| Compound | Space group | System | Method | Remark | DOS within ~0.2 eV of EF [states/eV per atom] |
|---|---|---|---|---|---|
| Ni5Li4Ga | P4/m | (110) surface, 8.8 Å film | DFT (PBE) | doubtful | 0.758 |
| (010)-oriented PdNiSi₂ surface | Pmn2₁ | 5.4 Å film | DFT (r2SCAN) | - | 0.715 |
| CoCuSi₂ | Pmn2₁ | - | PW91 | - | 0.394 |
| LiRuGa₂ | - | (110) surface slab, about 11 Å thick, with In for the outermost Ga | DFT (PBE) | - | 0.525 |
| (0001)-oriented Ag₃Cd surface | P6₃/mmc | 4.8 Å film | DFT (r2SCAN) | doubtful | 0.401 |
| ScTaGaAl | Pmm2 | (110) surface, 9.4 Å film | DFT (PBE) | - | 0.770 |
| (11-20)-oriented Bi-I surface | - | 9.2 Å film | DFT (PBE) | doubtful | 0.241 |
| (10-10)-oriented hcp Y surface | P6₃/mmc | 9.3 Å film | DFT (r2SCAN) | - | 1.805 |